Computed values

e + MgF(NH2) → F + Mg(NH2)+ + 2e (dissociative ionization, gas phase); B2GP-PLYP-D3(BJ)//ωB97X-D3(BJ) (remark: not checked against measurements); 0 K thermochemical threshold energy: 13.16 eV
gas-phase ion-pair formation e⁻ + ZnMe(OMe) → Zn(OMe)⁻ + CH3⁺ + e⁻; B2GP-PLYP-D3(BJ)//ωB97X-D3(BJ) (remark: not checked against measurements); 0 K thermochemical threshold energy: 11.31 eV
the gas-phase dissociative electron attachment e⁻ + Al(SiH3)Cl2 → Al(SiH3)Cl + Cl⁻; CCSD(T)//ωB97X-D3(BJ) (remark: not checked against measurements); 0 K thermochemical threshold energy: 1.49 eV
gas-phase ion-pair formation e⁻ + TaEtCl → TaEt⁺ (rearranged) + Cl⁻ + e⁻; PBE0-D3(BJ)//ωB97X-D3(BJ) (remark: not checked against measurements; a ground state's spin is unsure); 0 K thermochemical threshold energy: 8.09 eV